Simulation summary

Bi2OS2 (C2/m), sheet, 2 layers by DFT (LDA) → ionization energy 5.45 eV
SrBa3 (Cmcm), (001) surface, 3.4 Å slab by DFT-PBEsol → density of states within about 0.2 eV of the Fermi level 3.319 states/eV per atom
Cu3Au2 (P4/m), Ag at the Au position, substituted fraction x = 1/12 by MACE-MPA-0 (machine-learned potential) → substitution energy 0.28 eV
Y4Hf2As3P3 (Cm) by BEEF-vdW → volume 21.9 Å³/atom